r2SCAN predicts that the Nb atom at the [1-100]-axis symmetric tilt grain boundary on the (11-23) plane of hcp Ru (substituting for Ru 0.6 Å from the boundary plane, one solute atom per 0.83 nm²) (remark: this method missed its lab check) has a segregation energy relative to a substitutional site in bulk Ru (negative = favorable segregation) of -0.63 eV.
r2SCAN+rVV10 gives S at the coincidence interface between Ru(0001) and bilayer graphene (substituting on the most compressed Ru site, one solute atom per 0.82 nm², matched at 13:16 surface cells, rotated by 13.9°, graphene strained by -1% and -1%) (remark: not checked against measurements; an idealized interface, with no sites tried inside the graphene) a segregation energy relative to a substitutional site in bulk Ru (negative = favorable segregation) of -2.14 eV.
RPBE predicts that Re at the coincidence-site-lattice interface Ru(0001)/bcc Ta(110) (one solute atom per 0.76 nm², matched at 6:5 surface cells, rotated by 19.5°, Ta strained by 0.2% and -1.8%) (remark: not checked against measurements; an idealized interface, with no sites tried inside the Ta) has a segregation energy at the preferred site with respect to the substitutional position in bulk Ru (negative = exothermic) of -0.05 eV.
r2SCAN predicts that Hf at the coincidence interface of Ru(0001) with O-terminated α-quartz SiO2(0001) (substituting for Ru 0.7 Å from the interface plane, one solute atom per 0.82 nm², matched at 13:4 surface cells, rotated by 13.9°, SiO2 strained by -0.9% and -0.9%) (remark: not checked against measurements; an idealized interface, with no sites tried inside the SiO2) has a segregation energy relative to a substitutional site in bulk Ru (negative = favorable segregation) of -3.19 eV.
PBEsol gives Cr segregated to the coincidence interface between Ru(0001) and Si-terminated 3C-SiC(111) (one solute atom per 0.76 nm², matched at 4:3 surface cells, rotated by 30°, SiC strained by 1.4% and 1.4%) (remark: not checked against measurements; an idealized interface, with no sites tried inside the SiC) a segregation energy at the preferred site with respect to the substitutional position in bulk Ru (negative = exothermic) of 0.00 eV.